Simulation summary

Ag1 Bi2 La1 (P4/nmm, no. 129) | r2SCAN+rVV10 | formation energy -0.70 eV per atom
SrGaSnH (P3m1) | hybrid DFT (HSE06) | calculated direct band gap 1.17 eV | mass density 5.20 g/cc | formation energy with respect to competing phases -14 meV per atom
Bi1 Cl2 I4 Sb1 (Cm, no. 8) | hybrid DFT (HSE06) | calculated band gap 2.38 eV
H1 Mg1 Pd1 (P4/mmm, no. 123) | anisotropic Eliashberg theory in r2SCAN | anisotropic Eliashberg T_c (r2SCAN) 2.1 K
F7 K1 Na1 Sb1 (P3, no. 143) | hybrid DFT (HSE06) | calculated direct band gap 5.41 eV
Ga1 Yb1 (Pm-3m, no. 221) | DFT (PBEsol) | electrical resistivity of a square nanowire 8 nm wide at 300 K 28.0 micro-ohm cm
B6 Mo1 Na1 Nb1 (R3m, no. 160) | DFT (r2SCAN) | ρ(300 K) 17.2 micro-ohm cm
Bi2 Cd2 Li1 Rb1 (P-3m1, no. 164), temperature: 300, doping: 20 | scattering in proportion to the density of states in r2SCAN with spin-orbit coupling | S (n-type, 10²⁰ cm⁻³, 300 K, τ ∝ 1/DOS) -6 uV/K | Seebeck coefficient α at 300 K for 10²⁰ cm⁻³ hole doping with relaxation time τ ∝ 1/DOS 82 uV/K
Ca1 Cl6 Eu1 Sn1 (P3m1, no. 156), element: Cl | r2SCAN+rVV10 | principal EFG component V_zz at Cl 2.63 10²¹ V/m² | EFG asymmetry parameter η at Cl 0.00 | ³⁵Cl NQCC 5.19 MHz | ν_NQR(³⁵Cl) 2.59 MHz
Lu1 Ni1 Pb1 (F-43m, no. 216) | linear response in PBEsol | electron-phonon coupling parameter λ_el-ph 0.57
gamma-Be2(BO3)F | DFT (r2SCAN) | magnetic moment 0.00 μ_B/atom
Na2Si(O2)3 (P321) | DFT (r2SCAN) | magnetic moment 0.00 μ_B/atom
Sr3Ge2N2 (P21/m) | PBEsol, from the Fermi surface | mean plasma frequency 2.26 eV
Cd3 Po2 Se1 (Imm2, no. 44) | DFT (r2SCAN) | formation energy -0.48 eV per atom
Mo1 O4 Sn1 (I4_1/a, no. 88) | DFT (r2SCAN) | high-frequency dielectric constant ε_∞ (r2SCAN) 6.44
B1 P3 Zr5 (P6_3/mcm, no. 193) | a learned potential, at 300 K with vibrations, on a structure that the potential relaxed and DFT didn't | volume at 300 K from a machine-learned potential including vibrational effects 16.25 Å³ per atom
Au1 Ga4 Zn4 (I4/mmm, no. 139) | DFT (r2SCAN) | solar-weighted absorptance of a planar surface 11 % | localised surface plasmon Q factor (−ε_1/ε_2) for 633 nm light 1.89 | reflectance at 633 nm 87 % | visible light transmittance of a film 10 nm thick 12 % | polarised reflectance contrast ΔR at 633 nm 5 points | avg. imaginary dielectric constant from band-to-band transitions (800–2500 nm) 77.0
As3 Y1 Zr2 (P-3m1, no. 164) | r2SCAN+rVV10 | mass density 6.42 g/cc | formation energy with respect to competing phases 30 meV per atom | energy of cohesion 5.73 eV per atom | D(E_F) 0.31 per eV per atom
Br1 F1 Sn1 (Pmn2_1, no. 31) | r2SCAN+rVV10 | magnetic moment 0.00 μ_B/atom
Ba1 Br1 N1 Sr1 (R-3m, no. 166) | r2SCAN+rVV10 | mass density 5.03 g/cc | formation energy with respect to competing phases 8 meV per atom | energy of cohesion 4.13 eV per atom
TlPb2BiTe4 (C2/m) | r2SCAN+rVV10 | static relative permittivity 141.8
N2 Sr1 Ti1 (P4/nmm, no. 129) | DFT (r2SCAN) | energy separation to the next band at the valence band maximum 0.00 eV | minimum interband spacing to the next-higher band over near-edge electron states 1.65 eV | smallest separation ΔE_min to the next band for near-edge hole states 0.00 eV | energy of the lowest opposite-spin conduction state above the conduction band minimum 0.00 eV | abs(E_v↑ − E_v↓) 0.00 eV
Cs1 P3 Zn4 (P4/mmm, no. 123) | DFT (r2SCAN) | hole effective mass in the heaviest direction 3.58 m_0 | energy separation to the next band at the valence band maximum 0.00 eV | minimum interband spacing to the next-higher band over near-edge electron states 1.13 eV | smallest separation ΔE_min to the next band for near-edge hole states 0.00 eV | mean effective mass m* of the heavier charge carrier 0.65 m_0
Br1 F1 Pd1 (P3m1, no. 156) | r2SCAN+rVV10 | mean atomic volume 19.9 Å³ per atom
Y4Ga2Te3 (P-3m1) | r2SCAN+rVV10 | hyperbolic bandwidth 0.00 eV | chroma √(a*² + b*²) 3 | lightness index L* 67 | a* 2 | b* color value (+ yellow, − blue) 3 | minimum plasma energy over polarizations 2.63 eV
TaSbO4 (C2/c) | DFT (r2SCAN) | high-frequency dielectric constant ε_∞ (r2SCAN) 5.38
Be1 O3 Sn1 (R-3c, no. 167) | a calculation of effective masses (r2SCAN on HSE06's structure, without spin-orbit coupling) | direction-averaged hole mass 4.62 m_0 | conduction-band density of states effective mass 0.39 m_0 | electron effective mass in the lightest direction 0.38 m_0 | electron effective mass in the heaviest direction 0.40 m_0 | CB to CB+1 separation ΔE at the CBM k-point 5.00 eV | valence-band DOS effective mass 22.84 m_0
Be1 Bi1 F7 Hg2 (Pc, no. 7) | hybrid DFT (HSE06) | ion-clamped dielectric constant 2.80 | lowest optical phonon frequency at Γ 26 cm⁻¹ | highest Γ-point phonon frequency including LO–TO splitting 926 cm⁻¹
NaBa2ReO6 (Fm-3m) | DFT (r2SCAN) | shear modulus G 53 GPa | elastic modulus (E) 135 GPa
Ba2 Pd3 Pt1 (R-3m, no. 166) | DFT (r2SCAN) | magnetic moment 0.00 μ_B/atom
TlLuO2 (R-3m) | DFT (r2SCAN) | magnetic moment 0.00 μ_B/atom
Ge1 S3 Sc1 (C2/m, no. 12) | r2SCAN+rVV10 | mean atomic volume 22.0 Å³ per atom